DFT results

Formula & Theory & V-O distance to the leaving ligand in the reactant [Å] & Total Wiberg-Mayer bond order to the leaving ligand & Relaxed force constant of the bond that breaks [N/m] & Bader charge on the leaving ligand in the reactant [e] & Electronic dissociation energy to unrelaxed fragments [kJ/mol] \\
\hline
gas-phase reaction VCl3(OSiMe3) → VCl3 + OSiMe3 & PBE0-D3(BJ) & 1.695 & 1.19 & 486 & -0.39 & 424 \\